Calculations on Li4SrN2 (space group I41/amd) (-1.5% biaxial strain in the (001) plane) with PBEsol+D3(BJ) (remark: doubtful) yield a harmonic mean of the directional hole effective masses of 3.863 m₀.